Calculated properties

compound	space group	method	result
Cs2Cd3OS3	No. 5	r²SCANh	energy of formation -1.10 eV/atom
Ba2InAlO5	P63/mmc	HSE	computed band gap 3.50 eV
NaZr4Al3C5Sb2	No. 187	r²SCAN	density 5.56 g/cm³; energy above competing phases 55 meV/atom; cohesive energy 5.83 eV/atom; states at Fermi level 0.32 per eV per atom
Ni9Rh2O13	C2/m	r²SCAN	energy of formation -1.00 eV/atom
SrCa2CdS4	No. 65	r²SCAN	density 3.62 g/cm³; energy above competing phases 49 meV/atom; cohesive energy 4.36 eV/atom
Pd3Au7	No. 174	r²SCAN	computed band gap 0.00 eV
Sr3CrN3	No. 176	r²SCAN	energy of formation -0.98 eV/atom
Be4SiN4	No. 58	HSE	computed band gap 5.90 eV
SiS2 (silicon(IV) sulfide)	No. 43	HSE	computed least direct gap 4.25 eV
(010)-oriented Ca23PdSn4O32 surface	No. 10	r²SCAN	surface energy 0.78 J/m2
Ni2TiRe2TeO14	P3	r²SCAN+U+rVV10	shear modulus 37 GPa; Young's modulus 92 GPa
WAlC2	No. 194	r²SCAN	density 9.91 g/cm³; energy above competing phases 279 meV/atom; cohesive energy 6.60 eV/atom; states at Fermi level 0.64 per eV per atom
Li2Ba2(O2)3	No. 2	r²SCAN	hole self-trapping energy 1.37 eV; depth of the self-trapped hole's level 3.01 eV
ScInTe2	No. 166	r²SCAN	shear modulus 22.9 GPa; Young's modulus 56.2 GPa
Ti2TaPo(PO4)6	No. 146	r²SCANh	volume 13.8 Å³/atom
Mo2GeB2	No. 59	r²SCAN	net moment 0.00 μB/atom